First-principles data

[harmonic transition-state theory on r2SCAN+rVV10//rev-vdW-DF2] the reaction CH3NHCHCH2* → CH3NHCCH2* + H* on Co(0001) (remark: the same calculation in rev-vdW-DF2 missed its lab check on barriers): log10 of the rate constant of the forward reaction in s⁻¹ at 200 °C = 8.8, log10 of the rate constant of the forward reaction in s⁻¹ at 300 °C = 9.6, log10 of the rate constant of the forward reaction in s⁻¹ at 400 °C = 10.2, log10 of the reverse reaction rate per site in s⁻¹ at unit coverages and 300 °C = 7.7, log10 γ at 300 °C, γ = reaction probability per gas-surface collision = 0.0
[harmonic transition-state theory on RPBE//rev-vdW-DF2] Al(CH3CH(CH2)CH3)* → Al* + CH3CH(CH2)CH3* on Al/Rh-terminated RhAl(110): log10 of the rate constant of the forward reaction in s⁻¹ at 200 °C = -7.1, log10 of the rate constant of the forward reaction in s⁻¹ at 300 °C = -3.8, log10 of the rate constant of the forward reaction in s⁻¹ at 400 °C = -1.4, log10 of the reverse reaction rate per site in s⁻¹ at unit coverages and 300 °C = 7.7
[harmonic transition-state theory on RPBE//rev-vdW-DF2] Ru(10-15): N2H4* → 2 NH2*: log10 of the rate constant of the forward reaction in s⁻¹ at 200 °C = 11.2, log10 of the rate constant of the forward reaction in s⁻¹ at 300 °C = 11.6, log10 of the rate constant of the forward reaction in s⁻¹ at 400 °C = 11.9, log10 of the reverse reaction rate per site in s⁻¹ at unit coverages and 300 °C = -11.2, log10 γ at 300 °C, γ = reaction probability per gas-surface collision = 0.0
[harmonic transition-state theory on r2SCAN+rVV10//rev-vdW-DF2] BH* → B* + H* on W(110) (remark: the same calculation in rev-vdW-DF2 missed its lab check on barriers): log10 of the rate constant of the forward reaction in s⁻¹ at 200 °C = 8.7, log10 of the rate constant of the forward reaction in s⁻¹ at 300 °C = 9.4, log10 of the rate constant of the forward reaction in s⁻¹ at 400 °C = 9.9, log10 of the reverse reaction rate per site in s⁻¹ at unit coverages and 300 °C = 8.3